Calculated properties

Cd11 Cu1 S2 Te12 Zn2 (No. 1) was studied in r²SCAN, where its a-axis length equals 7.764 Å, its b equals 8.876 Å and its cell parameter along the c axis equals 14.28 Å.
A neutral Li-site vacancy (site 5 of 5) in Li8 O16 Se3 Te1 (No. 3) (28-atom cell) was studied in mBJ (remark: doubtful: the cell, or its vacuum, may be too small for this result), where its highest spin moment of any atom equals 0.492 μB.
Within r²SCAN, In on the Sn site in Br6 Cd1 Na2 Sn1 (No. 146) (1 in 4) is found to have a total spin moment m<sub>s</sub> of the cell of 1 μB and a highest spin moment of any atom of 0.361 μB.
Within HISS, the (001) surface of CoGa2 (Cmcm) (6.9 Å film) is found to have a work function of 4.4 eV.
the (100) H1 Na2 P1 Zn1 surface (No. 11) (6.0 Å film) was studied in r²SCAN, where its ionization potential equals 2.2 eV.
the (010) Ni1 Ru4 surface (No. 71) (5.5 Å film) was studied in r2SCAN+rVV10, where its work function equals 5.0 eV.
Within PBEsol, a neutral Ga-site vacancy in Ag1 Ga2 La8 (No. 2) (33-atom cell) is found to have an electronic DOS in a window of about ±0.4 eV centered on the Fermi energy of 1.218 states/eV per atom.
Within LDA, Al5P4Sb (R3m) is found to have a theoretical HOMO-LUMO energy gap ΔE<sub>HL</sub> of 0.000 eV.
Within PBEsol, a neutral As vacancy (site 2 of 2) in Al2AsSb (P3m1) (32-atom cell, from the pure elements) is found to have an energy of formation of 3.7 eV.
Br1 Cl4 I1 Te1 Tl2 (No. 79) was studied in HSE06, where its ΔH<sub>f</sub> equals -0.8 eV/atom.
Ta on the Nb site (6-fold site) in Dion–Jacobson phase CsSr<sub>2</sub>Nb<sub>3</sub>O<sub>10</sub> (1 in 6) was studied in r²SCAN (remark: doubtful), where its substitutional energy equals -0.8 eV.
Neutral antisite Nb on the Al sublattice in Al2 Co9 Nb1 (No. 123) (48-atom cell, from the pure elements) was studied in PBEsol, where its energy of formation equals 0.2 eV.
Within LDA, Ti on the vanadium site in Rh1 Ru1 V1 Zn1 (No. 216) (1 in 8) is found to have an electronic DOS in a window of about ±0.4 eV centered on the Fermi energy of 0.322 states/eV per atom.
A neutral Ca-site vacancy in Ca2 Ge1 Si3 Zn4 (No. 115) (30-atom cell, from the pure elements) was studied in PBEsol, where its energy of formation equals 2.8 eV.
A sheet of Sc2BiSbTe6 (Cm) (1 layer) was studied in HSE06+D3, where its mean NN distance equals 2.907 Å, its z<sub>max</sub> − z<sub>min</sub> of the atomic positions equals 7.237 Å, its a-axis length equals 4.181 Å and its b equals 7.432 Å.
InAl2P2As (Imm2) was studied in r2SCAN+SOC, where its mean atomic volume equals 23 Å³ per atom.